Simulation summary

| Compound | Space group | Theory | Offset of the lowest direct gap above the band gap calculated with DD-RSH-CAM [eV] |
|---|---|---|---|
| Na2SbBr5 | P-1 | DD-RSH-CAM with spin-orbit coupling | 0.00 |
| rhombohedral S₂TlY | R3̄m, rhombohedral | DD-RSH-CAM with spin-orbit coupling | 1.20 |
| LiAl3GeSb2 | Imm2 | DD-RSH-CAM with spin-orbit coupling | 0.55 |
| PbBi12O20 | I23 | DD-RSH-CAM with spin-orbit coupling | 0.09 |
| trigonal Be₂Se₃Zn | P3m1, trigonal | DD-RSH-CAM with spin-orbit coupling | 0.77 |
| wurtzite MgTe | P63mc | DD-RSH-CAM with spin-orbit coupling | 0.00 |
| HgGe4Te5 | P3m1 | DD-RSH-CAM with spin-orbit coupling | 0.29 |
| orthorhombic boric oxide | Aea2, orthorhombic | DD-RSH-CAM | 0.00 |
| BeGaAsTe | Pmn21 | DD-RSH-CAM with spin-orbit coupling | 0.03 |
| monoclinic scandium(III) oxide | - | DD-RSH-CAM | 0.29 |
| chalcopyrite copper gallium disulfide | - | DD-RSH-CAM with spin-orbit coupling | 0.00 |
| orthorhombic O₈Sn₃Ti | Immm, orthorhombic | DD-RSH-CAM with spin-orbit coupling | 0.00 |
| NaAlTe2 | Ibam | DD-RSH-CAM with spin-orbit coupling | 0.10 |
| KNaCuAsSe4 | I-4 | DD-RSH-CAM with spin-orbit coupling | 0.23 |
| monoclinic As₂Cd₄GaInS₄ | Cm, monoclinic | DD-RSH-CAM with spin-orbit coupling | 0.00 |
| monoclinic Cl₆RbV | C2/c, monoclinic | DD-RSH-CAM with spin-orbit coupling | 0.00 |
| magnesium metasilicate post-perovskite | - | DD-RSH-CAM | 0.00 |
| rhombohedral LaS₃Tl₃ | R3̄, rhombohedral | DD-RSH-CAM with spin-orbit coupling | 0.12 |
| tetragonal Be₄HgI₁₀ | I4̄, tetragonal | DD-RSH-CAM with spin-orbit coupling | 0.05 |
| tetragonal AlCd₂KTe₄ | I4̄2m, tetragonal | DD-RSH-CAM with spin-orbit coupling | 0.00 |
| rhombohedral hexaboron monoxide | R3̄m, rhombohedral | DD-RSH-CAM | 0.00 |
| orthorhombic O₃SiTl₂ | Cmc2₁, orthorhombic | DD-RSH-CAM with spin-orbit coupling | 0.18 |
| SiC | Pbca | DD-RSH-CAM | 0.07 |
| orthorhombic BT4 | Pmmn, orthorhombic | DD-RSH-CAM with spin-orbit coupling | 0.26 |
| orthorhombic GeSi₅ | Pmma, orthorhombic | DD-RSH-CAM with spin-orbit coupling | 0.07 |
| K6Ni3Sb2P4 | Cmcm | DD-RSH-CAM with spin-orbit coupling | 0.37 |
| rhombohedral N₄Si₂W | R3m, rhombohedral | DD-RSH-CAM with spin-orbit coupling | 0.09 |
| hexagonal GaO₃Rh | P6₃/mmc, hexagonal | DD-RSH-CAM with spin-orbit coupling | 0.02 |
| LaMg2NbN4 | Pnma | DD-RSH-CAM with spin-orbit coupling | 0.10 |
| zinc-blende AlP | F-43m | DD-RSH-CAM | 1.87 |
| orthorhombic BeO₃Sn | Cmcm, orthorhombic | DD-RSH-CAM with spin-orbit coupling | 0.10 |
| perovskite lanthanum scandium oxide | - | DD-RSH-CAM with spin-orbit coupling | 0.00 |